compound, system, theory, remark, result
gaseous GeCl4, name: germanium tetrachloride, ωB97M-V without VV10//ωB97X-D3(BJ), -, dipole moment 0.01 D
pair of neutral Cd and Hg atoms in vacuum, "lowest-energy state found, μ > 0 for Hg(δ+) polarity", scalar-relativistic r2SCAN, -, dipole moment (0.9 Å apart) 0.70 D; dipole moment (1 Å apart) 1.57 D; dipole moment (1.1 Å apart) 0.96 D; dipole moment (1.2 Å apart) 0.86 D; dipole moment (1.3 Å apart) 0.10 D; dipole moment (1.4 Å apart) -0.09 D
pair of neutral Kr and In atoms in vacuum, "lowest-energy state found, μ > 0 for In(δ+) polarity", scalar-relativistic r2SCAN, -, dipole moment (1.3 Å apart) -4.72 D; dipole moment (1.4 Å apart) -4.98 D; dipole moment (1.5 Å apart) -5.15 D; dipole moment (1.6 Å apart) -5.19 D; dipole moment (1.8 Å apart) -4.98 D; dipole moment (2 Å apart) -4.46 D
gaseous Ta(NtBu)Cl, name: (tert-butylimido)chlorotantalum, ωB97M-V without VV10//ωB97X-D3(BJ), spin-contaminated, dipole moment 1.23 D
pair of neutral Kr and I atoms in vacuum, "lowest-energy state found, μ > 0 for I(δ+) polarity", scalar-relativistic r2SCAN, -, dipole moment (0.3 Å apart) -2.50 D; dipole moment (0.35 Å apart) -1.35 D; dipole moment (0.4 Å apart) -2.10 D; dipole moment (0.45 Å apart) 0.37 D; dipole moment (0.5 Å apart) -1.89 D; dipole moment (0.6 Å apart) -1.60 D
gaseous LaCl3(NH3), name: amminetrichlorolanthanum, ωB97M-V without VV10//ωB97X-D3(BJ), -, dipole moment 3.21 D
gaseous doublet Ru(SiH3)F4, -, ωB97X-D3(BJ), "spin-contaminated; a species has a lower, rearranged form; a species is a high-lying doublet, not what would really form", dipole moment 2.82 D
gaseous IrOCl4, name: tetrachlorooxoiridium, ωB97M-V without VV10//ωB97X-D3(BJ), -, dipole moment 0.27 D
an isolated pair of neutral Br and In atoms, "lowest electronic state found, positive if the In end is positive", scalar-relativistic r2SCAN, -, dipole moment (1.3 Å apart) -2.21 D; dipole moment (1.4 Å apart) -2.25 D; dipole moment (1.5 Å apart) -2.19 D; dipole moment (1.6 Å apart) -2.02 D; dipole moment (1.8 Å apart) -1.35 D; dipole moment (2 Å apart) -0.33 D
gaseous GeMe2Cl, name: chlorodimethylgermanium, ωB97M-V without VV10//ωB97X-D3(BJ), -, dipole moment 2.74 D
gaseous Hf(CH3)Cl3, -, ωB97X-D3(BJ), -, dipole moment 1.23 D
gaseous ZnMe(tBu), -, PBE0-D3(BJ), -, dipole moment 0.16 D; HOMO energy -6.39 eV; calculated HOMO-LUMO gap 6.04 eV; zero-point energy 407.9 kJ/mol; standard entropy at 298 K 390 J/(mol K); harmonic wavenumber of the strongest infrared band 2984 cm-1
pair of neutral K and Zr atoms in vacuum, "lowest-energy state found, μ > 0 for Zr(δ+) polarity", scalar-relativistic r2SCAN, -, dipole moment (2 Å apart) -3.10 D; dipole moment (2.2 Å apart) -4.00 D; dipole moment (2.4 Å apart) -4.68 D; dipole moment (2.6 Å apart) -5.10 D; dipole moment (2.8 Å apart) -5.24 D
gaseous Ir(OMe)3, name: trimethoxoiridium, ωB97M-V without VV10//ωB97X-D3(BJ), -, dipole moment 3.73 D
pair of neutral C and Ir atoms in vacuum, "lowest-energy state found, μ > 0 for Ir(δ+) polarity", scalar-relativistic r2SCAN, -, dipole moment (0.5 Å apart) -1.40 D; dipole moment (0.6 Å apart) -0.98 D; dipole moment (0.7 Å apart) -2.72 D; dipole moment (0.8 Å apart) -1.77 D; dipole moment (0.9 Å apart) -1.21 D; dipole moment (1 Å apart) -0.56 D
gaseous Cu(P(CH3)3)(acac), acac: acetylacetonate, ωB97X-D3(BJ), -, dipole moment 3.92 D
pair of neutral Ga and Cd atoms in vacuum, "lowest-energy state found, μ > 0 for Cd(δ+) polarity", scalar-relativistic r2SCAN, -, dipole moment (0.7 Å apart) -2.02 D; dipole moment (0.8 Å apart) -1.41 D; dipole moment (0.9 Å apart) -0.62 D; dipole moment (1 Å apart) -0.80 D; dipole moment (1.1 Å apart) -0.32 D; dipole moment (1.2 Å apart) -0.08 D
gaseous ZnMe2(OMe2), name: (dimethyl ether)dimethylzinc, ωB97M-V without VV10//ωB97X-D3(BJ), -, dipole moment 3.19 D
gaseous Hf(NHSi(NH2)3)(CH3O)(MeCp)2, -, ωB97X-D3(BJ), -, dipole moment 1.34 D
gaseous PCl2(OH), -, PBE0-D3(BJ), -, dipole moment 1.17 D; HOMO energy -8.23 eV; calculated HOMO-LUMO gap 7.10 eV; zero-point energy 46.8 kJ/mol; standard entropy at 298 K 314 J/(mol K); harmonic wavenumber of the strongest infrared band 493 cm-1
gaseous Mo(O)Me, name: methyloxomolybdenum, ωB97M-V without VV10//ωB97X-D3(BJ), -, dipole moment 2.52 D
pair of neutral Co and Bi atoms in vacuum, "lowest-energy state found, μ > 0 for Bi(δ+) polarity", scalar-relativistic r2SCAN, -, dipole moment (0.8 Å apart) -1.49 D; dipole moment (0.9 Å apart) -0.06 D; dipole moment (1 Å apart) -0.02 D; dipole moment (1.1 Å apart) 0.57 D; dipole moment (1.2 Å apart) 0.07 D; dipole moment (1.3 Å apart) 0.26 D
gaseous ZnCl(NHiPr), -, PBE0-D3(BJ), -, dipole moment 2.70 D; HOMO energy -6.62 eV; calculated HOMO-LUMO gap 5.81 eV; zero-point energy 291.8 kJ/mol; standard entropy at 298 K 389 J/(mol K); harmonic wavenumber of the strongest infrared band 3111 cm-1
gaseous Zr(NMe2)4(PH3), -, PBE0-D3(BJ), -, dipole moment 1.70 D; HOMO energy -5.39 eV; calculated HOMO-LUMO gap 4.98 eV; zero-point energy 920.3 kJ/mol; standard entropy at 298 K 687 J/(mol K); harmonic wavenumber of the strongest infrared band 2952 cm-1
pair of neutral F and Zn atoms in vacuum, "lowest-energy state found, μ > 0 for Zn(δ+) polarity", scalar-relativistic r2SCAN, -, dipole moment (0.45 Å apart) 2.09 D; dipole moment (0.5 Å apart) 2.52 D; dipole moment (0.6 Å apart) 3.38 D; dipole moment (0.7 Å apart) 4.36 D; dipole moment (0.8 Å apart) -2.09 D; dipole moment (0.9 Å apart) -3.13 D
gaseous AlMe(NMe2), name: (dimethylamido)(methyl)aluminium, ωB97M-V without VV10//ωB97X-D3(BJ), -, dipole moment 0.42 D
gaseous [Cu(OiPr)]2, -, PBE0-D3(BJ), -, dipole moment 4.07 D; HOMO energy -5.70 eV; calculated HOMO-LUMO gap 4.21 eV; zero-point energy 512.2 kJ/mol; standard entropy at 298 K 492 J/(mol K); harmonic wavenumber of the strongest infrared band 1198 cm-1
gaseous Zr(SiMe3)(OMe)3, -, PBE0-D3(BJ), -, dipole moment 2.72 D; HOMO energy -5.73 eV; calculated HOMO-LUMO gap 5.33 eV; zero-point energy 616.4 kJ/mol; standard entropy at 298 K 644 J/(mol K); harmonic wavenumber of the strongest infrared band 1207 cm-1
gaseous InH2Et, -, PBE0-D3(BJ), -, dipole moment 0.83 D; HOMO energy -7.09 eV; calculated HOMO-LUMO gap 5.53 eV; zero-point energy 198.2 kJ/mol; standard entropy at 298 K 325 J/(mol K); harmonic wavenumber of the strongest infrared band 1779 cm-1
gaseous SiH3(CH2Ph), -, PBE0-D3(BJ), -, dipole moment 0.57 D; HOMO energy -6.84 eV; calculated HOMO-LUMO gap 6.52 eV; zero-point energy 376.8 kJ/mol; standard entropy at 298 K 369 J/(mol K); harmonic wavenumber of the strongest infrared band 920 cm-1
gaseous IrCl(CO)2, -, PBE0-D3(BJ), -, dipole moment 0.87 D; HOMO energy -7.91 eV; calculated HOMO-LUMO gap 4.70 eV; zero-point energy 49.3 kJ/mol; standard entropy at 298 K 354 J/(mol K); harmonic wavenumber of the strongest infrared band 2108 cm-1
pair of neutral Ti and Tc atoms in vacuum, "lowest-energy state found, μ > 0 for Tc(δ+) polarity", scalar-relativistic r2SCAN, -, dipole moment (0.6 Å apart) -2.54 D; dipole moment (0.7 Å apart) -1.39 D; dipole moment (0.8 Å apart) -0.80 D; dipole moment (0.9 Å apart) -1.31 D; dipole moment (1 Å apart) -2.20 D; dipole moment (1.1 Å apart) -2.87 D